Simulation summary

Task: estimate the r2SCAN result for ZrSnO4 (I41/a).
Answer: mean electronic relative permittivity 4.792, long-wavelength refractive index (mean over directions) 2.189 and birefringence (extraordinary less ordinary index) -0.087